{"compound": "KCsSi2", "space_group": "C2/c, No. 15", "method": "r²SCAN+rVV10", "formation energy per atom [eV per atom]": -0.15}
{"compound": "GdBi11O30S6", "space_group": "P1, No. 1", "method": "r2SCAN meta-GGA", "formation energy per atom [eV per atom]": -1.46}
{"compound": "pyrite-type ZnSe2", "method": "r²SCAN+rVV10", "formation energy per atom [eV per atom]": -0.45}
{"compound": "Nb2MgAg2O4F6", "space_group": "P2_1/c, No. 14", "method": "r²SCAN+rVV10", "formation energy per atom [eV per atom]": -2.73}